DFT results

Crystal, Space group, System, Functional, Result
thortveitite (Sc₂Si₂O₇), -, -3% biaxial strain in the (100) plane, DFT (LDA), theoretical smallest direct gap 4.799 eV
orthorhombic Cu₆SnMoSe₄S₄, Imm2, -, DFT-r2SCAN, calculated density 5.138 g/cc; mean distance to the closest neighbouring atom 2.327 Å; lattice parameter a 7.777 Å; b lattice parameter 7.834 Å; c 11.03 Å; mean distance d_avg of the 10 nearest atoms from the Mo site 2.575 Å
Ga5P4Sb, Imm2, -, r²SCAN+D4, reciprocal of the direction-averaged inverse hole effective mass 0.277 m_e
rhombohedral BaLuTe₂, R3̄m, -, DFT-PBEsol, "near-Fermi-level density of states (DOS, window half-width ≈ 0.2 eV) 0.429 states/eV per atom; Fermi velocity averaged over the Fermi surface 6.032 10⁵ m/s; Hill-averaged shear modulus G_H 26.29 GPa; Young's modulus (Voigt–Reuss–Hill average) 66.97 GPa; elastic stiffness c11 80.55 GPa; elastic stiffness c12 23.38 GPa"